{"compound": "FeMoF6", "space_group": "R-3", "system": "on the lattice of CuMoF6", "method": "r²SCAN", "reflectance at 589 nm [%]": 5.311, "refractive index at 589 nm": 1.578, "extinction coefficient at 589 nm": 0.142, "refractive index at 193 nm": 1.985, "extinction coefficient at 193 nm": 0.177}
{"compound": "InGa2NAsP", "space_group": "Pm", "method": "MS0", "reflectance at 589 nm [%]": 28.55, "refractive index at 589 nm": 3.245, "extinction coefficient at 589 nm": 0.382, "refractive index at 193 nm": 1.741, "extinction coefficient at 193 nm": 2.459}